Relaxed structures from a DFT study of interstitial C near the interface of nitrided SiO2 on 4H-SiC(11-20)

They can include metastable forms and reference structures, such as a clean host or a free molecule. Learned potentials proposed many of the starting structures, and made any amorphous part.

A periodic cell (C69H4N12O60Si107, charge -1, net moment 1 μB), relaxed in r2SCAN:
252
Lattice="10.6618 0 0 0 10.0772 0 0.2082 1.0451 27.3764" pbc="T T T"
Si 2.655 0.24 0.64
C 2.717 2.191 0.583
Si 8.021 0.429 0.736
Si 0.942 2.927 0.656
Si 9.954 5.437 0.686
Si 6.234 7.831 0.723
C 6.317 9.707 0.695
Si 6.256 2.887 0.775
Si 4.598 5.333 0.805
Si 0.966 7.901 0.798
N 7.848 2.183 0.898
N 6.216 4.639 0.906
N 0.876 4.691 0.859
N 4.644 7.084 0.92
N 10.031 7.191 0.891
N 1.026 9.663 0.868
C 0.035 2.169 2.139
C 8.938 4.707 2.124
C 3.629 9.702 2.148
Si 0.079 0.282 2.192
Si 5.385 0.293 2.207
C 5.347 2.177 2.239
Si 3.584 2.788 2.22
Si 8.906 2.815 2.179
C 3.587 4.684 2.235
Si 1.822 5.316 2.219
Si 7.17 5.318 2.213
C 1.887 7.194 2.239
C 7.22 7.205 2.176
Si 3.658 7.798 2.233
Si 8.993 7.84 2.195
C 8.97 9.738 2.164
Si 2.724 0.247 3.732
Si 8.077 0.279 3.745
C 2.689 2.152 3.733
C 8.058 2.184 3.748
Si 0.912 2.789 3.734
Si 9.824 5.316 3.736
C 6.293 9.725 3.737
Si 6.268 2.798 3.765
C 0.937 4.68 3.757
C 6.286 4.691 3.766
Si 4.496 5.312 3.78
C 4.527 7.211 3.783
C 9.84 7.218 3.76
Si 0.97 7.833 3.774
Si 6.309 7.833 3.753
C 0.941 9.724 3.755
Si 0.055 0.273 5.294
Si 5.389 0.27 5.284
C 0.042 2.165 5.279
C 5.374 2.164 5.286
Si 3.594 2.783 5.286
Si 8.933 2.792 5.291
C 3.602 4.672 5.3
C 8.937 4.681 5.279
Si 1.827 5.306 5.298
Si 7.164 5.314 5.302
C 1.842 7.201 5.305
C 7.177 7.206 5.29
Si 3.618 7.832 5.305
Si 8.948 7.833 5.3
C 3.614 9.717 5.277
C 8.945 9.719 5.284
Si 2.721 0.263 6.825
Si 8.05 0.261 6.826
C 2.704 2.158 6.823
C 8.037 2.161 6.827
Si 0.931 2.783 6.822
Si 6.259 2.787 6.826
C 0.937 4.67 6.831
C 6.269 4.675 6.833
Si 4.492 5.303 6.838
Si 9.826 5.309 6.826
C 4.503 7.199 6.844
C 9.836 7.2 6.832
Si 0.95 7.824 6.838
Si 6.282 7.828 6.827
C 0.942 9.713 6.839
C 6.272 9.714 6.822
C 5.367 2.159 8.356
C 10.7 2.155 8.36
Si 3.593 2.781 8.365
Si 8.925 2.78 8.369
C 3.597 4.669 8.37
C 8.93 4.668 8.362
Si 1.823 5.302 8.368
Si 7.157 5.305 8.365
C 1.833 7.194 8.368
C 7.164 7.195 8.362
Si 3.605 7.824 8.377
Si 8.937 7.823 8.36
C 3.601 9.71 8.367
C 8.935 9.709 8.366
Si 5.375 10.344 8.351
Si 10.707 10.34 8.379
C 2.695 2.151 9.912
C 8.026 2.152 9.909
Si 0.916 2.771 9.904
Si 6.251 2.78 9.89
C 0.927 4.659 9.902
C 6.261 4.668 9.902
Si 4.486 5.301 9.904
Si 9.812 5.291 9.902
C 4.502 7.194 9.916
C 9.83 7.187 9.898
Si 0.948 7.814 9.9
Si 6.277 7.819 9.894
C 0.934 9.702 9.933
C 6.266 9.706 9.888
Si 2.71 10.328 9.912
Si 8.045 10.334 9.902
C 10.686 2.141 11.444
C 5.364 2.161 11.425
C 3.603 4.67 11.441
C 8.907 4.653 11.447
Si 1.818 5.281 11.43
Si 7.135 5.3 11.438
C 1.835 7.186 11.426
C 7.164 7.194 11.426
Si 8.95 7.813 11.428
C 8.924 9.703 11.447
Si 5.382 10.336 11.413
Si 3.576 2.778 11.452
Si 8.904 2.76 11.457
Si 3.615 7.814 11.451
C 3.595 9.709 11.461
Si 10.7 10.321 11.476
C 8 2.133 13.04
C 2.646 2.151 13.036
Si 0.871 2.729 13.01
Si 6.231 2.778 12.98
C 0.91 4.633 12.98
C 6.246 4.668 13.02
Si 4.463 5.297 12.999
Si 9.823 5.293 12.955
C 4.536 7.18 13.03
C 9.871 7.178 12.966
Si 0.977 7.797 12.977
Si 6.303 7.808 12.979
C 6.275 9.702 12.958
Si 2.684 10.343 13.003
Si 8.052 10.304 13.01
C 0.931 9.685 13.09
N 1.99 7.11 14.25
N 10.557 2.01 14.335
N 5.207 2.144 14.267
N 3.471 4.63 14.319
N 7.302 7.145 14.287
Si 1.859 5.375 14.411
Si 8.916 7.822 14.44
N 8.988 9.586 14.361
Si 5.32 10.455 14.367
Si 8.97 2.769 14.532
Si 3.622 2.877 14.457
C 8.973 4.671 14.541
Si 7.217 5.386 14.462
Si 3.564 7.826 14.485
C 3.624 9.691 14.484
Si 10.579 10.333 14.572
H 3.115 10.051 15.389
O 6.287 10.071 15.598
O 0.895 5.154 15.736
H 8.388 2.278 15.803
O 6.426 4.939 15.808
O 9.618 7.108 15.758
Si 9.952 5.494 15.903
O 4.127 7.324 15.934
O 3.105 2.511 15.983
O 0.407 9.896 16.106
O 4.107 4.662 17.136
Si 5.692 5.034 17.222
Si 6.334 9.97 17.174
Si 3.29 3.294 17.401
O 9.493 5.016 17.386
Si 4.576 7.573 17.459
O 7.697 9.252 17.596
O 5.067 9.101 17.676
Si 0.476 9.919 17.739
O 6.388 1.371 17.775
O 5.783 6.542 17.787
O 1.854 3.53 18.082
O 0.354 1.379 18.201
O 6.362 3.968 18.232
O 1.884 9.36 18.315
O 4.179 2.464 18.487
O 3.376 7.285 18.507
O 10.009 9.074 18.566
Si 5.788 2.532 18.692
Si 0.907 2.63 19.037
Si 9.807 4.978 18.964
Si 8.456 9.203 19.011
O 0.353 6.014 19.301
O 10.272 3.503 19.44
Si 2.667 8.433 19.393
O 7.795 7.965 19.822
O 8.538 5.434 19.87
O 8.218 10.532 19.919
O 3.841 9.24 20.149
O 6.258 2.292 20.204
O 1.782 2.18 20.319
O 1.705 7.819 20.549
Si 0.551 6.717 20.749
Si 8.329 6.777 20.772
Si 7.15 1.149 20.924
O 9.792 7.342 21.234
O 6.104 10.085 21.411
Si 4.52 9.752 21.515
O 3.755 1.058 21.839
Si 2.359 1.856 21.778
O 0.853 5.595 21.885
O 7.376 6.454 22.03
O 7.979 1.886 22.098
O 1.214 0.97 22.524
O 9.432 4.134 22.632
O 4.338 8.614 22.642
O 2.651 3.186 22.663
O 6.82 4.069 23.028
Si 8.183 3.172 23.062
Si 10.625 5.112 23.157
Si 6.749 5.672 23.33
O 5.25 6.27 23.616
O 2.457 6.753 23.817
Si 5.011 7.878 23.911
O 10.055 6.396 23.968
O 6.529 8.376 24.052
Si 1.159 10.8 24.123
Si 2.234 3.405 24.215
O 0.924 4.342 24.193
O 8.574 2.588 24.525
O 2.131 9.596 24.523
O 10.305 10.576 24.563
O 7.655 5.798 24.68
O 1.74 2.025 24.881
C 2.068 6.538 24.857
O 7.836 10.196 24.981
O 3.463 3.918 25.114
Si 8.956 6.693 25.136
Si 8.999 1.188 25.212
Si 7.63 8.615 25.212
O 4.225 8.342 25.268
Si 3.009 9.257 25.846
Si 4.007 4.07 26.637
O 9.522 6.189 26.578
O 7.022 8.327 26.683
O 3.478 10.605 26.656
O 9.186 1.327 26.795
O 5.563 3.534 26.813
H 0.419 3.661 26.789
O 1.982 8.484 26.832
O 4.115 5.694 26.862
H 5.981 11.095 27.182

A periodic cell (C69H4N12O60Si107), relaxed in r2SCAN:
252
Lattice="10.6618 0 0 0 10.0772 0 0.2082 1.0451 27.3764" pbc="T T T"
C 2.732 2.137 0.542
Si 2.63 0.165 0.588
Si 0.954 2.884 0.632
Si 9.948 5.375 0.714
Si 6.231 7.835 0.695
C 6.299 9.708 0.714
Si 8.005 0.423 0.753
Si 6.272 2.87 0.798
Si 4.601 5.302 0.783
Si 0.921 7.84 0.787
N 7.852 2.171 0.935
N 0.878 4.645 0.862
N 6.222 4.621 0.907
N 4.652 7.055 0.885
N 9.995 7.132 0.903
N 0.996 9.606 0.854
C 0.045 2.135 2.134
C 3.616 9.668 2.125
Si 0.074 0.246 2.176
Si 5.371 0.275 2.207
Si 3.585 2.754 2.197
Si 8.916 2.788 2.195
C 3.589 4.654 2.221
C 8.937 4.674 2.153
Si 1.824 5.28 2.208
Si 7.17 5.295 2.212
C 1.88 7.161 2.223
C 7.208 7.182 2.155
Si 3.657 7.763 2.195
Si 8.978 7.805 2.191
C 8.96 9.708 2.166
C 5.347 2.158 2.253
Si 2.719 0.227 3.71
Si 8.068 0.256 3.744
C 2.696 2.127 3.724
Si 0.921 2.76 3.725
Si 9.826 5.291 3.743
Si 6.298 7.808 3.734
C 0.939 9.694 3.744
C 6.284 9.7 3.733
C 8.065 2.157 3.763
Si 6.272 2.776 3.771
C 0.939 4.653 3.754
C 6.286 4.67 3.767
Si 4.496 5.282 3.766
C 4.518 7.184 3.76
C 9.835 7.192 3.756
Si 0.963 7.802 3.76
Si 0.061 0.247 5.287
Si 5.394 0.247 5.277
C 0.051 2.141 5.279
C 5.382 2.142 5.294
Si 3.6 2.758 5.276
Si 8.94 2.769 5.299
C 3.606 4.648 5.293
C 8.941 4.659 5.285
Si 1.829 5.28 5.291
Si 7.166 5.291 5.298
C 1.843 7.178 5.293
C 7.176 7.186 5.278
Si 3.621 7.804 5.289
Si 8.951 7.808 5.292
C 3.614 9.694 5.265
C 8.946 9.696 5.284
C 2.717 2.14 6.822
C 8.048 2.144 6.835
Si 0.941 2.764 6.821
Si 6.27 2.768 6.83
C 0.942 4.652 6.829
C 6.275 4.657 6.832
Si 4.497 5.284 6.83
Si 9.831 5.287 6.826
C 4.505 7.18 6.827
C 9.837 7.181 6.826
Si 0.952 7.804 6.826
Si 6.281 7.806 6.816
C 0.947 9.692 6.83
C 6.277 9.694 6.816
Si 2.722 10.323 6.816
Si 8.055 10.327 6.824
C 7.171 7.181 8.35
C 5.38 2.143 8.36
C 10.714 2.139 8.362
Si 3.604 2.765 8.367
Si 8.937 2.764 8.374
C 3.606 4.654 8.365
C 8.939 4.653 8.364
Si 1.83 5.284 8.364
Si 7.164 5.288 8.366
C 1.84 7.179 8.357
Si 3.615 7.805 8.365
Si 8.947 7.804 8.36
C 3.61 9.695 8.36
C 8.944 9.693 8.363
Si 5.388 10.326 8.353
Si 10.72 10.323 8.374
C 2.712 2.14 9.914
C 8.043 2.141 9.914
Si 0.932 2.759 9.906
Si 6.266 2.768 9.895
C 0.938 4.648 9.9
C 6.273 4.657 9.901
Si 4.498 5.286 9.9
Si 9.823 5.28 9.904
C 4.51 7.183 9.902
C 9.84 7.176 9.892
Si 0.956 7.799 9.894
Si 6.287 7.806 9.887
C 0.947 9.689 9.924
C 6.278 9.694 9.883
Si 2.723 10.321 9.91
Si 8.056 10.324 9.903
C 10.704 2.133 11.444
C 5.381 2.152 11.426
C 8.923 4.645 11.448
C 3.618 4.66 11.436
Si 1.832 5.272 11.432
Si 7.15 5.29 11.441
C 1.849 7.179 11.416
C 7.178 7.187 11.416
Si 3.63 7.803 11.446
Si 8.965 7.804 11.427
C 8.94 9.696 11.444
Si 5.398 10.328 11.415
Si 3.592 2.768 11.458
Si 8.919 2.751 11.466
C 3.611 9.7 11.456
Si 10.718 10.313 11.477
C 2.665 2.147 13.04
C 8.018 2.13 13.044
Si 0.89 2.725 13.014
Si 6.249 2.775 12.984
C 0.929 4.629 12.979
C 6.263 4.665 13.019
Si 4.478 5.293 12.998
Si 9.843 5.287 12.96
C 4.552 7.175 13.006
C 9.887 7.175 12.958
Si 0.995 7.792 12.974
Si 6.318 7.8 12.975
C 6.292 9.696 12.954
Si 2.706 10.339 13.007
Si 8.069 10.303 13.012
C 0.951 9.68 13.078
N 2.013 7.109 14.24
N 10.574 2.007 14.327
N 5.221 2.145 14.26
N 3.488 4.628 14.314
N 7.32 7.14 14.277
N 9.008 9.583 14.348
Si 1.877 5.374 14.416
Si 8.933 7.822 14.437
Si 5.348 10.459 14.375
Si 8.99 2.769 14.541
Si 3.64 2.876 14.472
C 8.996 4.672 14.544
Si 7.238 5.38 14.468
Si 3.592 7.82 14.47
C 3.652 9.686 14.484
Si 10.598 10.33 14.564
H 3.14 10.038 15.39
O 6.355 10.123 15.583
O 0.908 5.161 15.733
O 9.641 7.119 15.747
H 8.411 2.276 15.809
O 6.469 4.915 15.814
Si 9.967 5.507 15.918
O 4.209 7.292 15.875
O 3.135 2.519 15.998
O 0.442 9.888 16.077
O 4.155 4.671 17.122
Si 5.74 5.03 17.234
Si 6.382 10.005 17.165
Si 3.318 3.322 17.415
O 9.494 5.068 17.403
Si 4.637 7.567 17.406
O 5.126 9.094 17.598
O 7.765 9.341 17.601
Si 0.53 9.966 17.711
O 6.371 1.395 17.789
O 5.841 6.547 17.768
O 0.404 1.442 18.103
O 1.879 3.595 18.068
O 6.394 3.977 18.264
O 1.944 9.408 18.264
O 3.398 7.292 18.404
O 4.189 2.505 18.522
O 10.072 9.158 18.574
Si 5.798 2.549 18.732
Si 0.919 2.673 18.994
Si 9.83 5.018 18.984
Si 8.522 9.294 19.021
O 0.411 6.017 19.297
Si 2.735 8.453 19.31
O 10.272 3.522 19.407
O 7.897 8.031 19.804
O 8.591 5.495 19.929
O 3.958 9.235 20.011
O 8.257 10.6 19.957
O 6.268 2.302 20.242
O 1.779 2.19 20.267
O 1.805 7.842 20.486
Si 0.662 6.738 20.731
Si 8.441 6.881 20.785
Si 7.168 1.172 20.978
O 9.922 7.379 21.224
Si 4.538 9.731 21.425
O 6.126 10.08 21.426
O 3.742 1.011 21.733
Si 2.375 1.846 21.712
O 1.024 5.631 21.866
O 7.487 6.713 22.074
O 7.952 1.922 22.185
O 1.206 1.022 22.483
O 9.731 3.919 22.513
O 4.213 8.575 22.507
O 2.79 3.165 22.567
O 7.038 4.298 22.869
Si 8.301 3.28 23.002
Si 0.192 4.966 23.091
Si 6.835 5.85 23.295
O 5.305 6.374 23.537
O 9.653 8.714 23.712
Si 4.854 7.921 23.832
O 10.08 6.026 23.984
Si 2.463 3.37 24.139
O 6.204 8.742 24.111
Si 1.061 10.912 24.082
O 1.241 4.401 24.171
O 10.196 1.002 24.503
O 8.505 2.966 24.593
C 8.958 8.303 24.629
O 1.778 9.562 24.564
O 7.594 6.038 24.728
O 1.927 2.002 24.799
O 3.702 3.831 25.049
O 7.526 10.718 24.997
Si 9.104 6.509 25.143
O 3.884 8.17 25.11
Si 7.362 9.123 25.138
Si 8.867 1.523 25.22
Si 2.772 9.149 25.769
Si 4.071 4.016 26.608
O 9.501 6.043 26.641
O 7.054 8.495 26.608
O 3.368 10.444 26.62
O 9.147 1.379 26.799
O 5.616 3.489 26.841
H 0.419 3.619 26.772
O 1.844 8.335 26.812
O 4.128 5.64 26.853
H 5.973 11.107 27.199

A periodic cell (C69H4N12O60Si107), relaxed in r2SCAN:
252
Lattice="10.6618 0 0 0 10.0772 0 0.2082 1.0451 27.3764" pbc="T T T"
Si 2.621 0.157 0.596
C 2.721 2.119 0.566
Si 0.949 2.859 0.645
Si 8.012 0.408 0.717
Si 9.947 5.328 0.723
Si 6.188 7.82 0.704
C 6.297 9.693 0.705
Si 6.26 2.85 0.794
Si 4.583 5.283 0.787
Si 0.925 7.81 0.773
N 7.842 2.151 0.93
N 0.88 4.617 0.872
N 6.208 4.602 0.904
N 4.621 7.034 0.909
N 10.009 7.074 0.932
N 0.992 9.581 0.853
C 0.034 2.111 2.14
C 7.197 7.162 2.144
C 3.61 9.65 2.127
C 8.956 9.685 2.144
Si 0.068 0.221 2.172
Si 5.368 0.259 2.204
Si 3.576 2.736 2.208
Si 8.904 2.763 2.195
C 3.58 4.634 2.229
C 8.925 4.648 2.16
Si 1.817 5.261 2.218
Si 7.158 5.274 2.209
C 1.867 7.141 2.232
Si 3.637 7.745 2.211
Si 8.975 7.777 2.185
C 5.339 2.141 2.254
Si 2.711 0.209 3.712
Si 8.062 0.235 3.733
C 2.686 2.109 3.732
Si 0.91 2.741 3.729
Si 9.815 5.273 3.746
Si 6.289 7.79 3.732
C 0.93 9.676 3.745
C 6.278 9.682 3.731
C 8.055 2.136 3.763
Si 6.264 2.758 3.772
C 0.928 4.634 3.761
C 6.278 4.653 3.769
Si 4.488 5.266 3.771
C 4.509 7.167 3.77
C 9.821 7.175 3.762
Si 0.949 7.783 3.762
Si 0.052 0.231 5.287
Si 5.386 0.232 5.276
C 0.042 2.125 5.283
C 5.373 2.127 5.296
Si 3.591 2.744 5.281
Si 8.93 2.752 5.299
C 3.596 4.633 5.298
C 8.931 4.642 5.289
Si 1.819 5.265 5.295
Si 7.157 5.276 5.299
C 1.833 7.162 5.297
C 7.166 7.171 5.279
Si 3.612 7.789 5.295
Si 8.941 7.793 5.294
C 3.606 9.679 5.268
C 8.937 9.681 5.28
C 2.708 2.127 6.826
C 8.039 2.131 6.837
Si 0.931 2.751 6.824
Si 6.261 2.755 6.83
C 0.933 4.639 6.833
C 6.265 4.644 6.834
Si 4.488 5.271 6.833
Si 9.821 5.274 6.828
C 4.495 7.168 6.834
C 9.827 7.168 6.83
Si 0.942 7.791 6.829
Si 6.271 7.794 6.817
C 0.938 9.679 6.832
C 6.268 9.682 6.817
Si 2.714 10.311 6.818
Si 8.046 10.314 6.822
C 5.371 2.133 8.362
C 10.705 2.129 8.365
Si 3.595 2.755 8.37
Si 8.928 2.754 8.375
C 3.598 4.644 8.369
C 8.93 4.642 8.368
Si 1.821 5.273 8.367
Si 7.155 5.278 8.367
C 1.831 7.168 8.361
C 7.162 7.171 8.352
Si 3.606 7.795 8.369
Si 8.938 7.793 8.362
C 3.601 9.684 8.363
C 8.935 9.682 8.363
Si 5.379 10.316 8.353
Si 10.712 10.312 8.375
C 2.703 2.132 9.918
C 8.034 2.133 9.917
Si 0.923 2.751 9.908
Si 6.257 2.76 9.896
C 0.929 4.64 9.904
C 6.264 4.649 9.904
Si 4.489 5.278 9.902
Si 9.815 5.272 9.907
C 4.501 7.176 9.908
C 9.831 7.168 9.895
Si 0.947 7.792 9.897
Si 6.278 7.798 9.888
C 0.938 9.681 9.927
C 6.27 9.686 9.884
Si 2.714 10.314 9.912
Si 8.047 10.316 9.903
C 5.373 2.147 11.428
C 10.695 2.128 11.446
C 3.61 4.656 11.44
Si 1.824 5.266 11.435
Si 7.142 5.285 11.442
C 1.841 7.174 11.421
C 7.169 7.182 11.419
Si 8.956 7.799 11.429
C 8.932 9.691 11.445
Si 5.39 10.322 11.415
Si 8.911 2.746 11.468
Si 3.583 2.764 11.46
C 8.915 4.64 11.453
Si 3.622 7.798 11.452
C 3.602 9.695 11.459
Si 10.709 10.308 11.479
C 2.656 2.145 13.044
C 8.009 2.127 13.047
Si 0.881 2.723 13.014
Si 6.241 2.772 12.984
C 0.921 4.626 12.983
C 6.256 4.662 13.02
Si 4.471 5.29 13.001
Si 9.834 5.284 12.964
C 4.544 7.173 13.017
C 9.879 7.171 12.961
Si 0.986 7.789 12.977
Si 6.31 7.798 12.977
C 6.284 9.693 12.954
Si 2.697 10.338 13.009
Si 8.06 10.3 13.013
C 0.942 9.678 13.081
N 2.004 7.108 14.245
N 10.564 2.009 14.328
N 5.213 2.145 14.261
N 3.48 4.628 14.317
N 7.313 7.141 14.278
N 9 9.582 14.35
Si 1.87 5.373 14.418
Si 8.926 7.821 14.438
Si 5.339 10.459 14.373
Si 8.981 2.768 14.543
Si 3.632 2.876 14.473
Si 7.231 5.382 14.467
Si 3.581 7.823 14.48
C 3.642 9.688 14.486
C 8.987 4.672 14.553
Si 10.588 10.334 14.564
H 3.132 10.043 15.392
O 6.348 10.124 15.581
O 0.903 5.16 15.736
H 8.403 2.273 15.812
O 6.45 4.931 15.809
O 9.634 7.12 15.751
Si 9.964 5.509 15.924
O 4.179 7.317 15.904
O 3.132 2.528 16.003
O 0.429 9.909 16.081
O 4.144 4.694 17.127
Si 5.728 5.056 17.23
Si 6.387 10.027 17.162
Si 3.318 3.337 17.415
O 9.511 5.081 17.421
Si 4.634 7.599 17.426
O 5.133 9.122 17.617
O 7.772 9.363 17.593
Si 0.523 9.992 17.712
O 6.385 1.423 17.775
O 5.837 6.571 17.768
O 0.385 1.464 18.124
O 1.881 3.606 18.074
O 1.946 9.443 18.247
O 6.394 4.007 18.255
O 4.198 2.521 18.516
O 3.418 7.341 18.458
O 10.077 9.167 18.576
Si 5.807 2.576 18.717
Si 0.927 2.689 19.009
Si 9.85 5.05 19.001
Si 8.525 9.313 19.014
O 0.414 6.072 19.316
Si 2.736 8.521 19.324
O 10.301 3.561 19.442
O 7.886 8.055 19.8
O 8.61 5.526 19.944
O 8.272 10.624 19.945
O 3.929 9.351 20.022
O 6.287 2.34 20.225
O 1.804 2.196 20.269
O 1.79 7.923 20.497
Si 0.653 6.814 20.74
Si 8.435 6.913 20.789
Si 7.192 1.217 20.96
O 9.906 7.452 21.241
Si 4.552 9.81 21.432
O 6.146 10.132 21.42
Si 2.375 1.866 21.729
O 3.787 1.102 21.784
O 1.013 5.727 21.894
O 7.998 1.971 22.147
O 7.483 6.724 22.074
O 1.236 0.97 22.455
O 4.246 8.625 22.487
O 2.669 3.197 22.611
O 9.712 4.034 22.576
O 7.01 4.301 22.848
Si 8.297 3.317 23.005
Si 10.83 5.1 23.129
Si 6.814 5.852 23.282
O 5.279 6.374 23.514
Si 4.886 7.942 23.798
O 10.057 6.226 23.968
O 6.318 8.649 24.017
Si 0.983 10.91 24.047
Si 2.342 3.413 24.181
O 1.212 4.55 24.223
O 10.058 0.937 24.258
O 8.478 2.95 24.583
O 1.77 9.612 24.572
O 7.583 6 24.714
O 1.689 2.077 24.808
O 7.472 10.698 24.987
O 3.621 3.772 25.082
O 3.936 8.263 25.076
Si 8.838 1.481 25.164
Si 9.06 6.472 25.203
Si 7.34 9.104 25.151
C 9.028 8.316 25.279
O 10.007 8.92 25.697
Si 2.785 9.189 25.759
Si 4.043 3.992 26.625
O 6.864 8.467 26.572
O 3.366 10.499 26.596
O 9.144 1.396 26.743
O 9.515 5.914 26.656
O 5.594 3.47 26.839
H 0.422 3.593 26.783
O 1.93 8.335 26.83
O 4.109 5.619 26.854
H 5.957 11.087 27.197
